- Pt-Pd compound Pt₇Pd₂ [P3̄1m]: GGA-PBEsol DOS within ~0.2 eV of E_F 1.818 states/eV per atom
- Fe7Ni2 [P-3m1], +3.6% biaxial strain in the (0001) plane: BEEF-vdW DOS within ~0.2 eV of E_F 1.043 states/eV per atom, spin polarization near E_F -70.38 %, maximum atom-resolved spin moment 2.695 Bohr magnetons
- indium aluminum gallium sulfide (In₂AlGaS₄) [C2], ordered, space group C2, 100% unlike pairs: r²SCAN unit-cell edge length a 9.923 Å, lattice parameter b 8.266 Å, lattice constant c 5.919 Å, mass per unit volume 3.817 g cm⁻³, average nearest-neighbor distance 2.437 Å
- strontium palladium lithium arsenide (Sr₂PdLiAs₂) [Amm2]: GGA-PBEsol theoretical electronic band gap 0.00 eV